rev-vdW-DF2 run on Al(CH3CH(CH2)CH3)2I adsorbate on the aluminum-terminated (110) face of gamma-TiAl (remark: some starts fell apart, so it may be short-lived) finished: adsorbate Al–I bond length = 2.89 Å